First-principles data

monoclinic C10H15Br2Cl3O (P2_1) was studied in r²SCAN+rVV10, where its avg. Bader charge (C) equals 0.09 e, its avg. Bader charge (H) equals 0.10 e, its avg. Bader charge (O) equals -1.16 e, its avg. Bader charge (Br) equals -0.17 e and its avg. Bader charge (Cl) equals -0.30 e.
tetragonal InScSr (P4/nmm) was studied in r²SCAN, where its avg. Bader charge (Sr) equals 1.29 e, its avg. Bader charge (Sc) equals 1.34 e and its avg. Bader charge (In) equals -2.63 e.
Within r²SCAN+U, orthorhombic VMnO3 (Cmcm) is found to have an avg. Bader charge (Mn) of 1.57 e, an avg. Bader charge (V) of 2.12 e and an avg. Bader charge (O) of -1.23 e.
monoclinic Al8MoW2 (C2/m) was studied in r²SCAN, where its avg. Bader charge (W) equals -3.64 e, its avg. Bader charge (Mo) equals -2.35 e and its avg. Bader charge (Al) equals 1.20 e.
Hf4RuCu (P4/mmm) was studied in r²SCAN, where its avg. Bader charge (Hf) equals 0.71 e, its avg. Bader charge (Ru) equals -1.69 e and its avg. Bader charge (Cu) equals -1.15 e.
tetragonal ZnCuLa2As2O2 (P-4m2) was studied in r²SCAN, where its avg. Bader charge (La) equals 2.01 e, its avg. Bader charge (Cu) equals 0.19 e, its avg. Bader charge (Zn) equals 0.52 e, its avg. Bader charge (As) equals -1.02 e and its avg. Bader charge (O) equals -1.34 e.
Within r²SCAN, monoclinic Al6GaZn5 (P2/m) is found to have an avg. Bader charge (Zn) of -0.44 e, an avg. Bader charge (Ga) of -0.70 e and an avg. Bader charge (Al) of 0.48 e.
Within r²SCAN, CaLa8Ir4 (C2/m) is found to have an avg. Bader charge (Ca) of -0.07 e, an avg. Bader charge (La) of 1.09 e and an avg. Bader charge (Ir) of -2.16 e.
Within r²SCAN, tetragonal Al6CuBa (P4/mmm) is found to have an avg. Bader charge (Ba) of 1.07 e, an avg. Bader charge (Cu) of -1.98 e and an avg. Bader charge (Al) of 0.15 e.
Within r²SCAN, monoclinic HfPtLi4O6 (C2) is found to have an avg. Bader charge (Li) of 0.90 e, an avg. Bader charge (Pt) of 1.45 e, an avg. Bader charge (Hf) of 2.65 e and an avg. Bader charge (O) of -1.29 e.
orthorhombic IrRhRuNb (Pmmm) was studied in r²SCAN, where its avg. Bader charge (Nb) equals 1.51 e, its avg. Bader charge (Ru) equals -0.23 e, its avg. Bader charge (Rh) equals -0.46 e and its avg. Bader charge (Ir) equals -0.83 e.
Within r²SCAN+rVV10, orthorhombic SbCl3F6 (Cmce) is found to have an avg. Bader charge (Sb) of 3.40 e, an avg. Bader charge (Cl) of 0.29 e and an avg. Bader charge (F) of -0.71 e.